We ran DFT-r2SCAN on neutral interstitial zirconium (Zrᵢ) in N2 O1 Zr2 in I4/mmm (simulation box of 25 atoms) and found that its largest shift of a host atom is 0.604 Å.
When neutral interstitial carbon (Cᵢ) in C2 Pt1 Ti3 in P6₃/mmc (simulation box of 48 atoms) is calculated with DFT-r2SCAN, the largest shift of a host atom is 0.163 Å.
When neutral interstitial boron (Bᵢ) in Ag1 Hf2 N1 Zr1 in P4/mmm (simulation box of 30 atoms) is calculated with DFT-r2SCAN, the largest shift of a host atom is 0.159 Å.
When a neutral H interstitial in Mg2FeGa3 in P63/mmc (36-atom cell) is calculated with DFT-r2SCAN, the largest shift of a host atom is 0.162 Å.
When a neutral Se interstitial in USiSe in I4/mmm (30-atom cell) is calculated with DFT-PBEsol, the largest shift of a host atom is 2.573 Å.
We ran DFT-HSE06 on neutral interstitial lithium (Liᵢ) in Cl2 F1 Rb1 in P4/mmm (simulation box of 32 atoms) and found that its largest shift of a host atom is 2.133 Å.
When neutral interstitial oxygen (Oᵢ) in vacancy-ordered double perovskite Rb₂TiBr₆ (simulation box of 36 atoms) is calculated with DFT-r2SCAN, the largest shift of a host atom is 1.518 Å.
When a neutral Cs interstitial in Cs3H2F in P-3m1 (24-atom cell) is calculated with DFT-r2SCAN, the largest shift of a host atom is 0.778 Å.